Q: What does r2SCAN with semicore states give for an In atom (bonded to 5 O at 2.06 to 2.22 Å) in amorphous-phase InGaZnO4 (pristine structure from quench run 5) (remark: such values missed their lab check, which had only other elements; a learned potential made the glass; the sign means little, as η is near 1)?
A: The quadrupole coupling constant C_Q of ¹¹⁵In is 239 MHz.